DFT results

With GGA-PBEsol, we obtain for Pd₃TeSe [R3] a DOS within ~0.4 eV of E_F of 0.360 states/eV per atom, a highest phonon frequency at q = 0 for the cell used in the calculation of 213.4 1/cm and an energy relative to the composition-weighted average of Pd₃Te₂ and Pd₃Se₂ in their R32 forms of -1.322 meV per atom.
Calculations on Ni4LiCu [P2/m] with LDA yield a DOS within ~0.4 eV of E_F of 1.322 states/eV per atom, a degree of spin polarisation around E_F of -34.71 % and a largest atomic spin magnetic moment of 0.385 Bohr magnetons.
With HSE03, we obtain for Hf₂SnBi₃ [P4̄m2] a DOS within ~0.4 eV of E_F of 0.366 states/eV per atom.
Calculations on Hf₂Ti₃MoN₆ [P3̄m1] with r2SCAN+rVV10 yield a DOS within ~0.4 eV of E_F of 0.474 states/eV per atom.
With r²SCAN, we obtain for CaNiSi₂ [C2/m] a DOS within ~0.4 eV of E_F of 0.310 states/eV per atom and a highest phonon frequency at q = 0 for the cell used in the calculation of 375.2 1/cm.
With r2SCAN-L, we obtain for MoPt₃Zn₂ [P4/mmm] a DOS within ~0.4 eV of E_F of 0.466 states/eV per atom.
Calculations on Al₆GaN₃As₄ [R3m] with optB88-vdW yield a DOS within ~0.4 eV of E_F of 0.070 states/eV per atom.
With optB88-vdW, we obtain for Na₂FeBr₄ [Cmmm] a DOS within ~0.4 eV of E_F of 0.423 states/eV per atom, a degree of spin polarisation around E_F of -99.99 % and a largest atomic spin magnetic moment of 3.525 Bohr magnetons.